MgSb₂Se₄ (C2/m, monoclinic) was studied in r²SCAN+rVV10, where its isochoric specific heat at 298 K equals 0.287 J/(g K). barium zinc bismuth phosphide (Ba₂ZnBiP) (P2₁/m, monoclinic) was studied in r²SCAN+rVV10, where its isochoric specific heat at 298 K equals 0.207 J/(g K).